First-principles data

r²SCANh predicts that orthorhombic Sn$_{2}$Os in #64 has a net magnetic moment μ of 0.00 μB/atom.
SCAN predicts that CaPt6O8 in Pm-3 has a net magnetic moment μ of 0.00 μB/atom.
HSEsol predicts that CsPtBS3 in Cmcm has a net magnetic moment μ of 0.00 μB/atom.
DFT (r2SCAN) gives orthorhombic Ni$_{7}$Fe$_{3}$Gd$_{2}$ in #65 a net magnetic moment μ of 0.26 μB/atom.
r²SCANh gives KNb3O5F6 in P6322 a net magnetic moment μ of 0.00 μB/atom.
DFT (r2SCAN) predicts that orthorhombic YCa$_{3}$O$_{4}$ in #65 has a net magnetic moment μ of 0.00 μB/atom.
hybrid DFT (HSE06) gives monoclinic GaZnLiO$_{3}$ in #4 a net magnetic moment μ of 0.00 μB/atom.
r²SCAN+rVV10 predicts that Cs2GeCl2F2 in Pnma has a net magnetic moment μ of 0.00 μB/atom.
DFT (r2SCAN) predicts that tetragonal Ir$_{2}$Os$_{4}$Hf$_{3}$Sc$_{3}$ in #123 has a net magnetic moment μ of 0.00 μB/atom.
DFT (r2SCAN) gives tetragonal PdNiFe$_{2}$ in #123 a net magnetic moment μ of 1.76 μB/atom.
hybrid DFT (HSE06) predicts that rhombohedral LuGdO$_{3}$ in #148 has a net magnetic moment μ of 0.00 μB/atom.
r²SCAN+U predicts that Ni9O13 in C2/m has a net magnetic moment μ of 0.00 μB/atom.
r²SCAN+D4 predicts that Ag2MgIn4Te4Se4 in P-42m has a net magnetic moment μ of 0.00 μB/atom.
DFT (r2SCAN) gives GdFeNiCu in R3m (remark: the magnetic order is undecided) a net magnetic moment μ of 1.14 μB/atom.
r²SCAN+U+rVV10 gives Rb2WOF6 in Cm a net magnetic moment μ of 0.00 μB/atom.
DFT (r2SCAN) predicts that AcVO4 in Pnma has a net magnetic moment μ of 0.00 μB/atom.
r²SCAN+U predicts that monoclinic Mo$_{2}$Lu$_{5}$O$_{12}$ in #5 has a net magnetic moment μ of 0.05 μB/atom.
hybrid DFT (HSE06) gives ScNb3O6 in R-3c a net magnetic moment μ of 0.00 μB/atom.
r²SCANh gives monoclinic Ta$_{3}$CuO$_{8}$ in #15 a net magnetic moment μ of 0.00 μB/atom.
DFT (r2SCAN) predicts that cubic Co$_{8}$Fe$_{3}$TiSi$_{4}$ in #221 has a net magnetic moment μ of 1.25 μB/atom.
optB86b-vdW predicts that alpha-CF$_{4}$ in #15 has a net magnetic moment μ of 0.00 μB/atom.
DFT (r2SCAN) predicts that FeAl4N5 in I-4 has a net magnetic moment μ of 0.00 μB/atom.
hybrid DFT (HSE06) predicts that AlBPN in R3m has a net magnetic moment μ of 0.00 μB/atom.
DFT (r2SCAN) gives YIr(BO3)2 in R-3 a net magnetic moment μ of 0.00 μB/atom.